Crystal, Symmetry, Method, Result, measured
monoclinic YNbO₂(SeO₃)₂, #14, Boltzmann equation in r2SCAN, "fractional contribution of intermode tunnelling to κph at room temperature from the phonon Boltzmann equation in r2SCAN 42.48 %; ratio of largest to smallest principal lattice thermal conductivity at room temperature from the phonon Boltzmann equation at the r²SCAN level 1.62; κ_lat along the lowest-conductivity axis (T = 300 K, BTE, r²SCAN) 0.73 W/m·K; mean relative phonon linewidth at room temperature (BTE, r2SCAN) 4.71 %", -
hexagonal ZnS, #180, Boltzmann equation in r2SCAN+rVV10, "fractional contribution of intermode tunnelling to κph at room temperature from the phonon Boltzmann equation in r2SCAN 3.06 %; ratio of largest to smallest principal lattice thermal conductivity at room temperature from the phonon Boltzmann equation at the r²SCAN level 1.10; κ_lat along the lowest-conductivity axis (T = 300 K, BTE, r²SCAN) 7.35 W/m·K; mean relative phonon linewidth at room temperature (BTE, r2SCAN) 2.71 %; mean κ_lat at room temperature obtained by solving the phonon Boltzmann equation with r2SCAN force constants 7.84 W/m·K", ZnS (phase not stated): thermal conductivity 0.26 W/(cm K) (300 K)
orthorhombic Cu₂SiSe₂S, #36, Boltzmann equation in r2SCAN, "fractional contribution of intermode tunnelling to κph at room temperature from the phonon Boltzmann equation in r2SCAN 2.58 %; ratio of largest to smallest principal lattice thermal conductivity at room temperature from the phonon Boltzmann equation at the r²SCAN level 1.18; κ_lat along the lowest-conductivity axis (T = 300 K, BTE, r²SCAN) 3.95 W/m·K; mean relative phonon linewidth at room temperature (BTE, r2SCAN) 3.28 %; mean κ_lat at room temperature obtained by solving the phonon Boltzmann equation with r2SCAN force constants 4.19 W/m·K", -
AgMg2InTe4, I-42m, Boltzmann equation in r2SCAN, fractional contribution of intermode tunnelling to κph at room temperature from the phonon Boltzmann equation in r2SCAN 2.43 %; lattice thermal conductivity anisotropy κ_max/κ_min at room temperature (r2SCAN) 1.05; r2SCAN phonon thermal conductivity κph in the direction of poorest heat conduction at room temperature 2.75 W/m·K; r2SCAN average phonon linewidth-to-frequency ratio at room temperature 1.5 %; mean κ_lat at room temperature obtained by solving the phonon Boltzmann equation with r2SCAN force constants 2.85 W/m·K, -
Ca3Sn2O7, Cmc21, Boltzmann equation in r2SCAN, "fractional contribution of intermode tunnelling to κph at room temperature from the phonon Boltzmann equation in r2SCAN 13.46 %; ratio of largest to smallest principal lattice thermal conductivity at room temperature from the phonon Boltzmann equation at the r²SCAN level 1.29; κ_lat along the lowest-conductivity axis (T = 300 K, BTE, r²SCAN) 4.11 W/m·K; mean relative phonon linewidth at room temperature (BTE, r2SCAN) 1.99 %; mean κ_lat at room temperature obtained by solving the phonon Boltzmann equation with r2SCAN force constants 4.76 W/m·K", -
orthorhombic RbCu₂TaSe₄, #40, Boltzmann equation in r2SCAN, "fractional contribution of intermode tunnelling to κph at room temperature from the phonon Boltzmann equation in r2SCAN 18.54 %; ratio of largest to smallest principal lattice thermal conductivity at room temperature from the phonon Boltzmann equation at the r²SCAN level 3.48; κ_lat along the lowest-conductivity axis (T = 300 K, BTE, r²SCAN) 0.22 W/m·K; mean relative phonon linewidth at room temperature (BTE, r2SCAN) 4.53 %; Tr(κL)/3 (r2SCAN, T = 300 K) 0.463 W/m·K", -
tetragonal CaGaAlSe₄, #82, Boltzmann equation in r2SCAN+rVV10, "fractional contribution of intermode tunnelling to κph at room temperature from the phonon Boltzmann equation in r2SCAN 27.00 %; ratio of largest to smallest principal lattice thermal conductivity at room temperature from the phonon Boltzmann equation at the r²SCAN level 1.83; κ_lat along the lowest-conductivity axis (T = 300 K, BTE, r²SCAN) 0.46 W/m·K; mean relative phonon linewidth at room temperature (BTE, r2SCAN) 7.80 %; average lattice thermal conductivity at room temperature (r2SCAN+rVV10) 0.72 W/m·K", -
monoclinic AgMgInTe₃, #8, Boltzmann equation in r2SCAN+rVV10, "fractional contribution of intermode tunnelling to κph at room temperature from the phonon Boltzmann equation in r2SCAN 3.24 %; ratio of largest to smallest principal lattice thermal conductivity at room temperature from the phonon Boltzmann equation at the r²SCAN level 1.25; κ_lat along the lowest-conductivity axis (T = 300 K, BTE, r²SCAN) 1.59 W/m·K; mean relative phonon linewidth at room temperature (BTE, r2SCAN) 3.08 %; average lattice thermal conductivity at room temperature (r2SCAN+rVV10) 1.75 W/m·K", -